zinc-blende ZnSe [F-43m], Al on Zn's site, charge +1, no free-carrier scattering, 1e20 defects/cm³ by r²SCAN + T-matrix and Boltzmann transport (remark: this method missed its lab check on dopants that give free carriers; the defect's scattering is probably a little low) → κ$_{lat}$ at 300 K with boundary scattering (L = 20 nm) 3.77 W/(m K), κ$_{lat}$ at 300 K with boundary scattering (L = 100 nm) 7.36 W/(m K), κ$_{lat}$ at 300 K with boundary scattering (L = 1000 nm) 12.3 W/(m K)
gaseous InMe(hfac), name: (hexafluoroacetylacetonato)(methyl)indium by G0W0@ωB97X-D3(BJ)//ωB97X-D3(BJ) (remark: not checked against measurements) → binding energy of the occupied level numbered 13 from the HOMO, degenerate sets counted once 15.5 eV, binding energy of the occupied level numbered 14 from the HOMO, degenerate sets counted once 16.0 eV, binding energy of the occupied level numbered 15 from the HOMO, degenerate sets counted once 16.1 eV, binding energy of the occupied level numbered 16 from the HOMO, degenerate sets counted once 16.8 eV, binding energy of the occupied level numbered 17 from the HOMO, degenerate sets counted once 17.1 eV, binding energy of the occupied level numbered 18 from the HOMO, degenerate sets counted once 17.1 eV
the reaction Hf(CH3O)* → Hf* + CH3O* on Hf/N-terminated HfN(100) by r²SCAN+rVV10//rev-vdW-DF2 (remark: the same calculation in rev-vdW-DF2 missed its lab check) → activation energy (E$_a$) relative to the adsorbed reactant state 1.39 eV
Zn at the Σ3 (112)[1-10] symmetric tilt grain boundary in bcc W, one solute atom per 0.74 nm² by PBEsol (remark: only its sign in r2SCAN was checked against measurements) → Rice-Wang change in work of separation per solute atom, solute left in its as-cleaved position (negative if embrittling) -1.34 eV
orthorhombic Hf$_{0.5}$Zr$_{0.5}$O$_2$ thin film between (111)-oriented TiN electrodes, Al on Zr's site (2.8 Å into the orthorhombic Hf0.5Zr0.5O2 from the electrode's outer plane that the polarization points towards; nearest its centre are Al at 0.0 Å, O at 1.8 Å and O at 1.9 Å) in a stack by PBEsol on r²SCAN geometries (remark: atoms' shifts narrowly missed their lab check; one small model of the interface; the stack's own moments are left out) → defect-induced initial-state O 1s CLS of a single atom at 1.8 Å from the centre of the defect -0.28 eV, defect-induced ΔE$_B$(O 1s) (initial state, one atom 1.9 Å from the defect center, lower of 2 distinct values there) -0.27 eV, defect-induced O 1s core-level binding energy shift (initial-state approximation, single atom at 1.9 Å from the defect centre, higher-valued of 2 groups there) -0.12 eV, defect-induced initial-state O 1s CLS of a single atom at 2.6 Å from the centre of the defect -0.26 eV, defect-induced initial-state O 1s CLS of a single atom at 2.8 Å from the centre of the defect -0.59 eV, defect-induced initial-state Ti 2p CLS of a single atom at 2.9 Å from the centre of the defect 0.24 eV
tetragonal TiSrO$_3$ [I4/mcm, tetragonal], Au substituting for Ti, net magnetization 0 μB (q = +1), 1 μB (q = 0) by r2SCAN (remark: one charge is never the lowest (negative U); depends on the cell's size; may include a distortion of the host itself; this method missed its lab check) → (+/0) level relative to the valence band maximum 1.43 eV, (+/0) level's depth below the conduction band minimum 0.87 eV
reaction Si(CH3)2(N(C(CH3)(NCH(CH3)2))(CH(CH3)2))* → iPr-amd* + Si(CH3)2* on Co(0001), iPr-amd: N,N'-diisopropylacetamidinate by r²SCAN+rVV10//rev-vdW-DF2 (remark: not checked against measurements) → reaction energy with each species adsorbed separately -0.32 eV
an extra Mo atom in amorphous Ta3N5, charge 0, mean over cells by r2SCAN (remark: a learned potential made the glass; charge or spin leaves the guest in some cells) → Bader charge of Mo in the initial state of the migration 1.56 e, total spin moment at the initial state (IS) of the hop 0.0 μ_B, distance from Mo to its nearest atom at the start of migration 2.02 Å, host strain energy at the start of the migration path 3.17 eV
RuSi [Pm-3m], W migration by the vacancy mechanism, on Ru's site, paired with a vacancy of Ru by RPBE on r²SCAN geometries (remark: not checked against measurements; may not be converged with the cell's size) → E$_b$(solute–vacancy), with E$_b$ > 0 for attraction -0.14 eV
gas-phase protolysis Cu(dmap)2 + CH3OH → Cu(CH3O)(dmap) + Hdmap, Hdmap: 1-dimethylamino-2-propanol, dmap: 1-dimethylamino-2-propoxide by PBE0-D3(BJ)//ωB97X-D3(BJ) (remark: the same calculation in ωB97M-V missed its lab check on transition metals' reaction enthalpies) → Δ$_r$H(298 K) 85.1 kJ/mol
MgO, Au substituting for Mg, charge +2, spin 1/2, about D4h symmetry, nucleus: O with 5 Mg at 2.08 to 2.13 Å and 1 Au at 2.21 Å, 2.21 Å from the atom with the most spin, mean of 2 alike by DD-PBE0 on HSE06 geometries → ¹⁷O Fermi contact term -81.4 MHz, ¹⁷O anisotropic hfi parameter (A∥ − a)/2 -41.0 MHz, nuclear quadrupole coupling constant of ¹⁷O -5.29 MHz, N↑ − N↓ in the atom's Voronoi cell 0.238 electrons
ZnO, complex formed by In substituting for Zn and Na substituting for Zn, charge 0, atom: Na with 4 O at 2.15 to 2.21 Å, part of the defect by PBEsol ΔSCF on r²SCAN geometries (remark: such values missed their lab check, which had only other elements) → Na 1s XPS chemical shift vs. Na on the Zn site (q = -1) 0.41 eV
polar orthorhombic (Pca21) Hf0.5Zr0.5O2 with Sr on 3.12% of the cation sites and compensating vacancies on 1.56% of the O sites, clamped to the polar phase's (111) plane at +2% biaxial strain, in its own lowest orientation, one quasi-random Zr16Hf15SrO63 cell by PBEsol (remark: not checked against measurements) → total energy difference with respect to the Pca2_1 ferroelectric film 0.0 meV per formula unit
amorphous CaMgSi$_2$O$_6$ network, reaction Si-O + NH3 → Si-NH2 + H-O of one molecule with one Si-O bond, scission of one typical 1.68 Å bond, first shell of attacked Si: 4 O, of departing O: 2 Si + 1 Mg, O-centered angles involving this bond 96° and 126° by rev-vdW-DF2 on r²SCAN+rVV10 geometries (remark: not checked against measurements; a learned potential made the glass; other bonds change too; the search is unsure in glasses with a metal; includes a lasting rearrangement of the glass) → energy of the pre-reaction complex relative to the gas-phase molecule and the bare glass 1.24 eV
the reaction Zr(CH3)2Cp2* + H* → Zr(CH3)Cp2* + CH4* on Si-terminated ZrSi2(021) (axes c < a < b) by RPBE//rev-vdW-DF2 (remark: this method puts whole depositions too far uphill) → reaction energy with each species adsorbed separately -0.18 eV
AlN, complex formed by Y substituting for Al and a N vacancy defect, spin-1/2 center with charge -2, near-Cs symmetry by HSE06 → total aluminum spin population 0.50 electrons, total nitrogen spin population 0.24 electrons, total yttrium spin population 0.26 electrons
amorphous 3:2:1 indium-gallium-zinc oxide, In atom (bonded to 6 O; 3.77 Å from the defect) at interstitial H (charge +1; as a hydroxyl; nearest metals Ga at 2.4 Å, In at 2.6 Å, Ga at 2.7 Å, Ga at 2.7 Å and In at 3.2 Å) by r2SCAN (remark: not checked against measurements; a learned potential made the glass; without the cell's charged background, about 0.2 eV higher per unit of positive charge; with the core hole its sign may differ) → initial-state indium 1s core-electron binding energy minus its mean value in the film without defects 0.53 eV, initial-state contribution to the In 1s binding energy shift, referenced to the same atom with no defect present 0.13 eV
AlPt [P2$_1$3, cubic], freestanding 4.88-nm-thick (100)-oriented thin film, projected on atom-centered spheres, at 300 K, transport along the better-conducting in-plane <100> axis, 40 atomic layers thick, two Al/Pt surfaces each cut 0.92 Å above the adjacent Al/Pt layer by r2SCAN → ballistic conductance projected onto layer 31 from the top (Al + Pt), normalized to the total 1.9 %, ballistic conductance projected onto layer 32 from the top (Al + Pt), normalized to the total 2.0 %, ballistic conductance projected onto layer 33 from the top (Al + Pt), normalized to the total 2.1 %, ballistic conductance projected onto layer 34 from the top (Al + Pt), normalized to the total 2.3 %, ballistic conductance projected onto layer 35 from the top (Al + Pt), normalized to the total 2.5 %, ballistic conductance projected onto layer 36 from the top (Al + Pt), normalized to the total 2.9 %
zinc-blende ZnS [F-43m], K on Zn's site, with the pure elements as reservoirs by r²SCAN with HSE06 band edges (remark: not converged with the cell's size; not checked against measurements) → defect formation energy with E$_F$ halfway between the VBM and CBM 1.60 eV, favored charge state for the Fermi level at the gap center -1 e
initially bare α-Al2O3(1-102), after adsorbing 6.6 HF per nm², removal of one surface atom as H2O(g), 1.22 nm² cell by RPBE//r²SCAN+rVV10 (remark: not checked against measurements; an upper bound) → lowest-energy removal cost among the sites examined, any ligands taken off the surface 1.80 eV
cyclo[CH(SiCl$_3$)CHCHCHCH]* → cyclo[CH(SiCl$_2$)CHCHCHCH]* + Cl* over Si-terminated HfSi(210) in the b < c < a axis setting by harmonic transition-state theory on RPBE//rev-vdW-DF2 → log10 of the reverse rate constant in s⁻¹ at 300 °C, per site at unit coverages -10.2, log10 of the reactive uptake coefficient per gas-surface collision at T = 300 °C -15.1
S diffusion along the Σ13 (320)[001] symmetric tilt grain boundary in fcc Cu by PBEsol (remark: the same calculation in r2SCAN missed its lab check) → total activation energy for diffusion along [001] 0.90 eV, total activation energy for diffusion along [2-30] 1.48 eV
amorphous form of InGaZnO$_4$, O atom (bonded to 2 In and 1 Zn; 2.79 Å from the defect) at an O vacancy holding one H (charge -1; as H on metal; the missing O was bonded to 3 In; nearest metals In at 1.7 Å, In at 1.8 Å, In at 2.2 Å, Zn at 3.1 Å and In at 3.2 Å) by HSE06 on r²SCAN geometries (remark: such values missed their lab check; a learned potential made the glass; it may ionize in a larger cell; metals trap two of the electrons, and in HSE06 such forms are almost never as stable as charge +1) → NQCC C_Q for ¹⁷O 4.28 MHz
amidinate ligand loss (Al(Me-amd)Cl* → AlCl* + Me-amd*) on the Al/Ru termination of RuAl(110), Me-amd: N,N'-dimethylacetamidinate by rev-vdW-DF2 → Al-N bond length in the transition state (breaking bond) 2.47 Å, absolute value of the transition-state imaginary frequency, frozen slab 104 cm⁻¹, net QTAIM charge on the adsorbate in the transition state 0.17 e, ΔZPE‡ (forward) -0.02 eV